Computed values

PBE+D3(BJ) run on VHfTe4 in P2/m, isolated sheet, 1 layer thick finished: formation energy per atom = -0.4 eV atom⁻¹
r2SCAN+rVV10 run on WC-type NbN in P-6m2 (remark: doubtful: it includes the strain energy of another functional's geometry) finished: formation energy per atom = -1.5 eV atom⁻¹ [lab value: NbN (phase not stated): formation enthalpy -59 kcal/mol (298 K)]